r2SCAN predicts that the calcium nickel germanide Ca<sub>2</sub>NiGe<sub>3</sub> (Pmm2) has a NN Ni–Ge separation of 2.27 Å, a minimum Ge–Ge interatomic distance of 2.47 Å, a NN Ca–Ge separation of 3.12 Å and a NN Ca–Ni separation of 3.17 Å.

r2SCAN gives Sr3Zn2 (Immm) a minimum Zn–Zn interatomic distance of 2.54 Å and a NN Sr–Zn separation of 3.28 Å.

r2SCAN+rVV10 gives RbK2AsBr6 (R3) a NN As–Br separation of 2.64 Å, a NN K–Br separation of 3.22 Å and a NN Rb–Br separation of 3.26 Å.

r2SCAN predicts that Hf4Co3Ni (R-3m) has a NN Hf–Co separation of 2.74 Å and a NN Hf–Ni separation of 2.74 Å.

r2SCAN+rVV10 predicts that the gold aluminum bromide AuAlBr<sub>5</sub> (C2/c) has a NN Al–Br separation of 2.25 Å and a NN Au–Br separation of 2.48 Å.

r2SCAN+rVV10 gives C<sub>12</sub>H<sub>16</sub>N<sub>4</sub>NiO<sub>4</sub>S (C2/c) a NN N–H separation of 1.02 Å, a NN H–C separation of 1.08 Å, a minimum C–C interatomic distance of 1.39 Å, a NN O–S separation of 1.48 Å and a NN N–Ni separation of 2.08 Å.

r2SCAN predicts that the Hf-Bi compound HfBi (P2<sub>1</sub>3) has a NN Hf–Bi separation of 2.99 Å.

r2SCAN predicts that the Ca-Rh-Au compound Ca<sub>4</sub>RhAu (P4/mmm) has a NN Ca–Rh separation of 2.99 Å and a NN Ca–Au separation of 3.09 Å.

r2SCAN+rVV10 predicts that CuScSnTe3 (P21/m) has a NN Cu–Te separation of 2.64 Å, a NN Sc–Te separation of 2.87 Å and a NN Sn–Te separation of 3.20 Å.

r2SCAN gives the Y-Al compound Y<sub>3</sub>Al (P6<sub>3</sub>/mmc) a minimum Y–Y interatomic distance of 3.27 Å and a NN Y–Al separation of 3.33 Å.

r2SCAN+rVV10 gives RbTl3Ce2Se6 (C2/m) a NN Ce–Se separation of 2.68 Å, a NN Tl–Se separation of 3.09 Å and a NN Rb–Se separation of 3.29 Å.

r2SCAN+rVV10 predicts that Sr<sub>3</sub>Ge<sub>2</sub>As<sub>4</sub> (C2/c) has a NN Ge–As separation of 2.39 Å and a NN Sr–As separation of 3.13 Å.